| Compound | Case | Functional | Remark | Result |
|---|---|---|---|---|
| gas-phase reaction Al(CH3)Cl2 → AlCl2 + CH3 | - | rev-vdW-DF2//PBE0-D3(BJ) | not checked against measurements | reaction enthalpy at 298 K 329.9 kJ/mol |
| gas-phase abstraction Si(CH3)3(N(CH3)2) + OH → Si(CH2)(CH3)2(N(CH3)2) + H2O | - | CCSD(T)//ωB97X-D3(BJ) | - | reaction enthalpy at 298 K -73.5 kJ/mol |
| the gas-phase addition RuO4 + NH3 → RuO2(NH2O)(OH) | - | PBE0-D3(BJ)//ωB97X-D3(BJ) | not checked against measurements | reaction enthalpy at 298 K -36.9 kJ/mol |
| gas-phase reaction Al(CH3CH(CH2)CH3)Br2 → Al(CH3)Br2 + CH3CHCH2 | - | optB88-vdW//PBE0-D3(BJ) | not checked against measurements | reaction enthalpy at 298 K 73.4 kJ/mol |
| gas-phase reaction Sn(NMe2)4 + H2O → Sn(NMe2)3(OH) + HNMe2 | - | ωB97M-V//PBE0-D3(BJ) | not checked against measurements | reaction enthalpy at 298 K -23.6 kJ/mol; Gibbs energy of reaction at 298 K and 1 bar -39 kJ/mol; Gibbs energy of reaction at 500 K and 1 bar -50 kJ/mol; Gibbs energy of reaction at 700 K and 1 bar -61 kJ/mol |
| gas-phase reaction FeCp2 + H2O → FeCp(OH) + CpH | - | ωB97M(2)//PBE0-D3(BJ) | not checked against measurements; far from the other functionals | reaction enthalpy at 298 K 319.9 kJ/mol |
| gas-phase reaction IrCl(cod) + NH3 → Ir(NH2)(cod) + HCl | cod: 1,5-cyclooctadiene | CCSD(T)//PBE0-D3(BJ) | not checked against measurements; a species has a lower, rearranged form | reaction enthalpy at 298 K 110.2 kJ/mol |
| gas-phase reaction CrO2(OiPr)2 → CrO2(OH)(OiPr) + propene | - | ωB97M(2)//PBE0-D3(BJ) | not checked against measurements | reaction enthalpy at 298 K 86.1 kJ/mol |